r²SCAN gives ordered K₀.₅Na₀.₅MgP (P4mm) a VB1–VB2 splitting of 0.00 eV. r²SCAN gives Na₂LiCdCl₅ (Cmc2₁) a VB1–VB2 splitting of 0.00 eV. r²SCAN gives CdHf(PO₄)₂ (C2/m) a VB1–VB2 splitting of 0.24 eV. r²SCAN+rVV10 predicts that C₁₃H₁₆ClNOS (P1̄) has a VB1–VB2 splitting of 0.00 eV. r²SCAN predicts that NaHf₂N₃ (Cmcm) has a VB1–VB2 splitting of 0.12 eV. r²SCAN gives Zn₃InGaO₆ (Cm) a VB1–VB2 splitting of 0.01 eV. r²SCAN gives KZn(BH₄)Cl₂ (P2₁/m) a VB1–VB2 splitting of 0.07 eV. r²SCAN predicts that LaOS (Cmce) has a VB1–VB2 splitting of 1.20 eV. r²SCAN+rVV10 predicts that Rb₂KYCl₆ (P2₁/c) has a VB1–VB2 splitting of 0.00 eV. r²SCAN predicts that MgCd2WO6 (P21/c) has a VB1–VB2 splitting of 0.01 eV. r²SCAN+rVV10 gives ordered Cs₁.₅K₀.₅CuP (Pm) a VB1–VB2 splitting of 0.59 eV. r²SCAN predicts that Y₃AsO₇ (Cmcm) has a VB1–VB2 splitting of 0.29 eV. r²SCAN+rVV10 predicts that Pb6Se5S (C2/m) has a VB1–VB2 splitting of 0.40 eV. r²SCAN+rVV10 predicts that Y2SiI2 (P-3m1) has a VB1–VB2 splitting of 0.00 eV. r²SCAN+rVV10 gives C₄H₄N₄O₈ (P1̄) a VB1–VB2 splitting of 0.00 eV. r²SCAN+rVV10 predicts that Nb₃OBr₇ (P3m1) has a VB1–VB2 splitting of 0.00 eV. r²SCAN+rVV10 gives C₁₂H₂₄Br₂FeN₂₄O₆ (P1̄) a VB1–VB2 splitting of 0.24 eV. r²SCAN+rVV10 predicts that C₁₂H₃₄Cl₆O₁₄Tb₂ (P1̄) has a VB1–VB2 splitting of 0.00 eV. r²SCAN gives Cs₂UO₂(P₂O₇) (Pmmn) a VB1–VB2 splitting of 0.00 eV. r²SCAN gives Ca₃In₂N₄ (C2/c) a VB1–VB2 splitting of 0.18 eV. r²SCAN gives Ca2MgMoO6 (P21/c) a VB1–VB2 splitting of 0.00 eV. r²SCAN+rVV10 predicts that CsTmBeSe3 (P21/m) has a VB1–VB2 splitting of 0.13 eV. r²SCAN+rVV10 predicts that H14SiC4N2F6 (P-1) has a VB1–VB2 splitting of 0.01 eV. r²SCAN predicts that Na₂Tl₂B₁₀O₁₇ (C2/c) has a VB1–VB2 splitting of 0.02 eV. r²SCAN predicts that SrSnV2O8 (P-3m1) has a VB1–VB2 splitting of 0.10 eV. r²SCAN+rVV10 predicts that CsAgLaBr5 (C2/c) has a VB1–VB2 splitting of 0.10 eV. r²SCAN gives ordered Ba₁.₅Sr₀.₅NF (Cm) a VB1–VB2 splitting of 0.01 eV. r²SCAN predicts that Lu₂GeO₅ (C2/c) has a VB1–VB2 splitting of 0.14 eV. r²SCAN+rVV10 gives C₁₁H₁₀O₄ (P1̄) a VB1–VB2 splitting of 0.02 eV. r²SCAN+rVV10 gives Tl2TeAt4 (I4/mmm) a VB1–VB2 splitting of 0.58 eV. r²SCAN predicts that Sc₃GaO₆ (R3̄) has a VB1–VB2 splitting of 0.00 eV. r²SCAN predicts that K₂TiTeO₆ (R3) has a VB1–VB2 splitting of 0.05 eV.